- LiHI (space group Immm, no. 71): r2SCAN+rVV10 calculated E_g^dir (with SOC) 5.04 eV
- K₃Pb₂PaO₆ (potassium lead protactinium oxide) (space group P3̄m1, no. 164): r2SCAN calculated E_g^dir (with SOC) 3.10 eV
- KPbAcO₃ (potassium lead actinium oxide) (space group P2₁/m, no. 11): r2SCAN+rVV10 calculated E_g^dir (with SOC) 2.49 eV
- PbAuF₄ (lead gold fluoride) (space group P1̄, no. 2): r2SCAN+rVV10 calculated E_g^dir (with SOC) 1.58 eV